First-principles data

orthorhombic strontium metaborate (space group Cccm) was studied in r²SCAN, where its formation energy per atom equals -2.83 eV/atom. Within r²SCAN, La3Fe2Si4 (space group C2/m) is found to have a formation energy per atom of -0.57 eV/atom.